Calculated properties

ωB97X-D3(BJ) run on gas-phase proton-transfer ligand exchange between Si(CH3)3(N(CH3)2) and PH3 forming CH3Si(CH3)2PH2 + HN(CH3)2 finished: length of the new silicon–phosphorus bond in the first reaction product = 2.25 Å, Mayer bond order between the newly bonded Si and P atoms in the first product = 1.04, Hirshfeld charge of Si in the first product = 0.33 e, interatomic distance R(H-N) of the newly created bond in the second product = 1.01 Å, MBO(H–N) for the new bond in the second product = 0.98